Simulation summary

r²SCAN-D4//ωB97X-D3(BJ) predicts that the reactant complex of the gas-phase ligand exchange IrF6 + BCl3 → IrClF5 + BCl2F (quartet) (remark: not checked against measurements; strong spin-orbit coupling is left out) has a ΔH(298 K) relative to separated reactants of 61.4 kJ mol⁻¹.
ωB97M-V//ωB97X-D3(BJ) predicts that the product complex of the gas-phase ligand exchange HfF4 + AlCl3 → HfClF3 + AlCl2F (singlet) (remark: not checked against measurements) has a ΔH(298 K) relative to separated reactants of -152.3 kJ mol⁻¹.
PBE0-D3(BJ)//ωB97X-D3(BJ) gives the reactant complex of the gas-phase reaction MoH2Cp2 + SiCl(OSiH3)3 → MoH2CpCl + Si(OSiH3)3(cyclo[CHCHCHCHCH]) (singlet; second reactant: a molecular model of a chloride; surface modeled: silica) (remark: not checked against measurements) a ΔH(298 K) relative to separated reactants of -33.8 kJ mol⁻¹.
PBE0-D3(BJ)//ωB97X-D3(BJ) predicts that the reactant complex of the gas-phase abstraction SiH3N(CH3)2 + Cl → SiH2N(CH3)2 + HCl (doublet) (remark: not checked against measurements) has a ΔH(298 K) relative to separated reactants of -96.4 kJ mol⁻¹.
PW6B95-D3(BJ)//ωB97X-D3(BJ) gives the reactant complex of the gas-phase oxygen transfer MoI4 + N2O → MoOI4 + N2 (triplet) (remark: not checked against measurements) a ΔH(298 K) relative to separated reactants of -8.9 kJ mol⁻¹.
r²SCAN-D4//ωB97X-D3(BJ) predicts that the reactant-complex minimum on the gas-phase potential energy surface for MoO₂Br₂ + Si(OH)(OSiH₃)₃ → MoO₂(OH)Br + SiBr(OSiH₃)₃ (singlet; second reactant: a molecular model of a lone silanol; surface modeled: silica) (remark: not checked against measurements) has a ΔH(298 K) relative to separated reactants of -34.7 kJ mol⁻¹.
PBE0-D3(BJ)//ωB97X-D3(BJ) gives an intermediate of the gas-phase ligand exchange ZrF4 + AlH3 → ZrHF3 + AlH2F (singlet, with both the old and the new bonds) (remark: not checked against measurements) a ΔH(298 K) relative to separated reactants of -108.7 kJ mol⁻¹.
PBE0-D3(BJ)//ωB97X-D3(BJ) gives the product complex for the gas-phase ligand-exchange reaction Co(CH₂CHCH₂)(CO)₃ + Si₂H₆ → CoH(CO)₃ + CH₂CHCH₂SiH₂SiH₃ (calculated as a singlet) (remark: not checked against measurements) a ΔH(298 K) relative to separated reactants of -24.3 kJ mol⁻¹.
ωB97M-V//ωB97X-D3(BJ) predicts that the reactant complex of the gas-phase abstraction Ru(cymene)(tmm) + H → Ru(cyclo[C(CH(CH3)2)CHCHC(CH2)CHCH])(tmm) + H2 (doublet; cymene: p-cymene, tmm: trimethylenemethane) (remark: not checked against measurements) has a ΔH(298 K) relative to separated reactants of 0.6 kJ mol⁻¹.
PW6B95-D3(BJ)//ωB97X-D3(BJ) predicts that the reactant complex of the gas-phase ligand exchange Cu(Me-amd) + Si2H6 → CuH + CH3NC(CH3)N(CH3)SiH2SiH3 (singlet; Me-amd: N,N'-dimethylacetamidinate) (remark: not checked against measurements) has a ΔH(298 K) relative to separated reactants of -101.2 kJ mol⁻¹.
r²SCAN-D4//ωB97X-D3(BJ) predicts that the product complex for the gas-phase ligand-exchange reaction RuCl₄ + BH₃ → RuHCl₃ + BH₂Cl (calculated as a singlet) (remark: not checked against measurements; a ground state's spin is unsure) has a ΔH(298 K) relative to separated reactants of -131.8 kJ mol⁻¹.
PW6B95-D3(BJ)//ωB97X-D3(BJ) predicts that an intermediate of the gas-phase silylation IrCp(CO)2 + SiH4 → Ir(SiH3)(CO)2 + CpH (singlet, of the bonds the reaction breaks or makes it has only Ir-C (old) and Ir-Si (new)) (remark: not checked against measurements) has a ΔH(298 K) relative to separated reactants of 26.4 kJ mol⁻¹.
PBE0-D3(BJ)//ωB97X-D3(BJ) predicts that the reactant complex (RC) of the oxidative addition Co(CO)₃(g) + SiH₂Cl₂(g) → CoH(SiHCl₂)(CO)₃(g) (S = 1/2) (remark: not checked against measurements) has a ΔH(298 K) relative to separated reactants of -34.3 kJ mol⁻¹.
ωB97M-V//ωB97X-D3(BJ) gives the complex between the products CuI and HCl of the gas-phase CuCl + HI protolysis (calculated as a singlet) (remark: not checked against measurements) a ΔH(298 K) relative to separated reactants of -108.4 kJ mol⁻¹.
PW6B95-D3(BJ)//ωB97X-D3(BJ) predicts that the gas-phase adduct of WCl₅ with SiH₃N(CH₃)₂ preceding ligand exchange to W(N(CH₃)₂)Cl₄ and SiH₃Cl (S = 1/2) (remark: not checked against measurements; strong spin-orbit coupling is left out) has a ΔH(298 K) relative to separated reactants of -83.6 kJ mol⁻¹.
PW6B95-D3(BJ)//ωB97X-D3(BJ) predicts that the pre-reactive complex of the abstraction Zn(CH₃)₂ + CH₃ → Zn(CH₂)(CH₃) + CH₄ in the gas phase (S = 1/2) (remark: not checked against measurements) has a ΔH(298 K) relative to separated reactants of -8.9 kJ mol⁻¹.
r²SCAN-D4//ωB97X-D3(BJ) gives the post-reactive complex for H₂O + Si(OCH₃)(OSiH₃)₃ → Si(OH)(OSiH₃)₃ + CH₃OH (gas phase) (singlet; second reactant: a molecular model of a methoxy group; surface modeled: silica) (remark: not checked against measurements) a ΔH(298 K) relative to separated reactants of -27.1 kJ mol⁻¹.
r²SCAN-D4//ωB97X-D3(BJ) predicts that the reactant complex of the gas-phase oxidative addition Mo(CH2CHCH2)Cp(CO) + CH3OH → MoH(CH2CHCH2)(CH3O)Cp(CO) (singlet) (remark: not checked against measurements) has a ΔH(298 K) relative to separated reactants of -90.3 kJ mol⁻¹.
ωB97M-V//ωB97X-D3(BJ) predicts that the reactant complex of the gas-phase abstraction Pt(acac)2 + OH → Pt(CH3C(O)CHC(CH2)O)(acac) + H2O (doublet; acac: acetylacetonate) (remark: not checked against measurements) has a ΔH(298 K) relative to separated reactants of -29.2 kJ mol⁻¹.
PW6B95-D3(BJ)//ωB97X-D3(BJ) predicts that the reactant complex of the gas-phase reaction Al(CH3CH(CH3)O)(CH3)2 + SiF(OSiH3)3 → Al(CH3)2F + Si(OSiH3)3(OCH(CH3)2) (singlet; second reactant: a molecular model of a fluoride; surface modeled: silica) (remark: not checked against measurements) has a ΔH(298 K) relative to separated reactants of -123.3 kJ mol⁻¹.
r²SCAN-D4//ωB97X-D3(BJ) gives the product complex for the gas-phase ligand-exchange reaction WF₆ + Al(CH₃)₂Cl → WClF₅ + Al(CH₃)₂F (calculated as a singlet) (remark: not checked against measurements) a ΔH(298 K) relative to separated reactants of -42.9 kJ mol⁻¹.
PW6B95-D3(BJ)//ωB97X-D3(BJ) gives the reactant complex of the gas-phase reaction HfCp2Cl2 + B(OH)(OSiH3)2 → Hf(OB(OSiH3)2)CpCl2 + CpH (singlet; second reactant: a molecular model of boron's hydroxyl; surface modeled: silica) (remark: not checked against measurements) a ΔH(298 K) relative to separated reactants of -32.2 kJ mol⁻¹.
ωB97M-V//ωB97X-D3(BJ) predicts that the reactant complex of the gas-phase oxygen transfer RhCl(CO)2 + N2O → RhOCl(CO)2 + N2 (calculated as a singlet) (remark: not checked against measurements) has a ΔH(298 K) relative to separated reactants of -60.4 kJ mol⁻¹.
PW6B95-D3(BJ)//ωB97X-D3(BJ) gives the product complex of the gas-phase silylation MoCp(CO)2(NO) + SiH4 → Mo(SiH3)(CO)2(NO) + CpH (calculated as a singlet) (remark: not checked against measurements) a ΔH(298 K) relative to separated reactants of 114.0 kJ mol⁻¹.